Calculated properties

## cubic C1 Zr1 [Fm3̄m, cubic], zinc diffusing by the vacancy mechanism, on Zr's site, paired with a vacancy of Zr
optB86b-vdW on r2SCAN geometries results
remark: not checked against measurements
binding energy of the solute–vacancy pair (positive values mean binding): 3.07 eV

## Ni2Al3 [P-3m1], La migration by the vacancy mechanism, on Al's site, paired with a vacancy of Al
optB86b-vdW on r2SCAN geometries results
remark: not checked against measurements; the host rearranges differently round the pair and the lone vacancy
binding energy of the solute–vacancy pair (positive values mean binding): 2.95 eV

## hexagonal N1 V1 [P6̄m2, hexagonal], nickel diffusing by the vacancy mechanism, on V's site, paired with a vacancy of V
RPBE on r2SCAN geometries results
remark: not checked against measurements
binding energy of the solute–vacancy pair (positive values mean binding): 0.35 eV

## MoC [P-6m2], Pt migration by the vacancy mechanism, on Mo's site, paired with a vacancy of Mo
PBEsol on r2SCAN geometries results
remark: not checked against measurements
binding energy of the solute–vacancy pair (positive values mean binding): 0.75 eV

## tetragonal Ir1 O2 [P4₂/mnm, tetragonal], manganese diffusing by the vacancy mechanism, on Ir's site, paired with a vacancy of Ir
RPBE on r2SCAN geometries results
remark: not checked against measurements
binding energy of the solute–vacancy pair (positive values mean binding): 0.08 eV

## orthorhombic Ir1 Si1 [Pnma, orthorhombic], lithium diffusing by the vacancy mechanism, on Si's site, paired with a vacancy of Si, axes b < a < c
r2SCAN results
remark: not checked against measurements
binding energy of the solute–vacancy pair (positive values mean binding): 0.20 eV

## Ti2AlN [P63/mmc], Au migration by the vacancy mechanism, on Al's site, paired with a vacancy of Al
optB86b-vdW on r2SCAN geometries results
remark: not checked against measurements
binding energy of the solute–vacancy pair (positive values mean binding): 0.03 eV

## hexagonal Si2 Ta1 [P6₂22, hexagonal], rhodium diffusing by the vacancy mechanism, on Si's site, paired with a vacancy of Si
optB86b-vdW on r2SCAN geometries results
remark: not checked against measurements
binding energy of the solute–vacancy pair (positive values mean binding): 0.23 eV

## cubic Al1 Os1 [Pm3̄m, cubic], platinum diffusing by the vacancy mechanism, on Os's site, paired with a vacancy of Os
optB86b-vdW on r2SCAN geometries results
remark: not checked against measurements
binding energy of the solute–vacancy pair (positive values mean binding): 0.18 eV

## V2N [P-31m], Ir migration by the vacancy mechanism, on V's site, paired with a vacancy of V
r2SCAN results
remark: not checked against measurements
binding energy of the solute–vacancy pair (positive values mean binding): 0.52 eV

## Ti2CN [I41/amd], V migration by the vacancy mechanism, an ordered alloy, on Ti's site, paired with a vacancy of Ti
PBEsol on r2SCAN geometries results
remark: not checked against measurements
binding energy of the solute–vacancy pair (positive values mean binding): 0.18 eV

## hexagonal B2 Zr1 [P6/mmm, hexagonal], chromium diffusing by the vacancy mechanism, on Zr's site, paired with a vacancy of Zr
r2SCAN results
remark: not checked against measurements; may not be converged with the cell's size
binding energy of the solute–vacancy pair (positive values mean binding): 0.16 eV

## Ti5Si3 [P63/mcm], Hf migration by the vacancy mechanism, on Ti's site, paired with a vacancy of Ti
RPBE on r2SCAN geometries results
remark: not checked against measurements; a structure wasn't relaxed in its final electronic state
binding energy of the solute–vacancy pair (positive values mean binding): 0.02 eV

## TiAl3 [I4/mmm], Rh migration by the vacancy mechanism, starting from Rh on Al's site and a vacancy of Al, whose lowest pair has Rh moved to Ti's site
r2SCAN results
remark: not checked against measurements; the host rearranges differently round the pair and the lone vacancy
binding energy of the solute–vacancy pair (positive values mean binding): 0.66 eV

## cubic Mo3 Si1 [Pm3̄n, cubic], titanium diffusing by the vacancy mechanism, on Mo's site, paired with a vacancy of Mo
PBEsol on r2SCAN geometries results
remark: not checked against measurements
binding energy of the solute–vacancy pair (positive values mean binding): -0.04 eV

## NiSi2 [Fm-3m], K migration by the vacancy mechanism, on Si's site, paired with a vacancy of Si
RPBE on r2SCAN geometries results
remark: not checked against measurements
binding energy of the solute–vacancy pair (positive values mean binding): 1.84 eV